Relaxed structures from a DFT study of the gas-phase ligand exchange PtCl2(CO)2 + In(CH3)3 → Pt(CH3)Cl(CO)2 + In(CH3)2Cl

They can include metastable forms and fragments. Learned potentials proposed many of the starting structures.

The products' complex (5 C, 2 Cl, 9 H, 1 In, 2 O and 1 Pt atoms, singlet), relaxed in ωB97X-D3(BJ):
20
pbc="F F F"
Pt 1.239 1.484 0.422
C -0.145 2.957 0.645
O -0.906 3.784 0.726
C 2.199 1.783 1.995
O 2.792 1.939 2.948
Cl -1.601 0.466 1.722
Cl 0.181 0.941 -1.597
In -1.458 -0.788 -0.358
C 2.612 -0.02 0.062
H 3.568 0.426 -0.253
H 2.223 -0.644 -0.752
H 2.792 -0.654 0.942
C -0.116 -2.408 -0.027
H 0.451 -2.647 -0.939
H -0.671 -3.306 0.283
H 0.587 -2.14 0.774
C -3.201 -0.358 -1.499
H -4.076 -0.875 -1.077
H -3.082 -0.667 -2.548
H -3.389 0.725 -1.466

The reactants' complex (5 C, 2 Cl, 9 H, 1 In, 2 O and 1 Pt atoms, singlet), relaxed in ωB97X-D3(BJ):
20
pbc="F F F"
Pt -1.268 0.969 1.748
C -1.774 2.022 0.229
O -2.08 2.69 -0.626
C -3.01 0.34 2.185
O -4.026 -0.059 2.468
Cl -0.612 -0.168 3.614
Cl 0.907 1.597 1.344
In 0.918 -0.394 -0.646
C 0.216 0.937 -2.209
H -0.863 0.844 -2.41
H 0.745 0.698 -3.146
H 0.442 1.989 -1.973
C -0.518 -1.816 0.149
H -1.567 -1.526 -0.023
H -0.36 -2.772 -0.379
H -0.372 -2.007 1.223
C 3.019 -0.78 -0.417
H 3.243 -1.117 0.607
H 3.349 -1.569 -1.113
H 3.613 0.124 -0.624
